Calculated properties

PBEsol run on Co4Ag [R-3m] finished: D(E) averaged from about 0.4 eV below to about 0.4 eV above EF = 0.970 states/eV per atom, spin polarization ratio near the Fermi energy = -65.84 %, largest local magnetic moment (spin contribution) = 1.728 μB